r²SCAN run on InGaZnO4 with an amorphous structure, O atom (bonded to 1 In and 2 Ga; 3.35 Å from the defect) at an O vacancy holding one H (charge +1; as H on metal; the missing O was bonded to 1 In, 1 Ga and 2 Zn; nearest metals Ga at 1.9 Å, In at 2.3 Å, Zn at 2.6 Å, Zn at 3.1 Å and In at 3.6 Å) (remark: not checked against measurements; a learned potential made the glass; includes a lasting rearrangement of the glass; without the cell's charged background, about 0.2 eV higher per unit of positive charge; with the core hole its sign may differ) finished: initial-state O 1s binding-energy shift (relative to its element's mean in the defect-free film) = 0.14 eV, initial-state O 1s binding-energy shift (relative to the same atom without the defect) = 0.06 eV